We ran r²SCAN+rVV10 on orthorhombic CaTi₂O₄(001) deposited on orthorhombic Au₂O₃(100) (remark: this method failed a lab check: work of separation) and found that its interface separation energy is 4.31 J/m^2.

We ran r²SCAN+rVV10 on Li(110) bonded to MoB₂(101̄4) (rhombohedral MoB₂ structure) and found that its work of interfacial separation per unit area is 2.60 J/m^2, its metal–substrate work of adhesion Wa (not exceeding 2σ_metal) is 1.10 J/m^2, its Young's contact angle is 0 deg and its interfacial distance is 1.62 Å.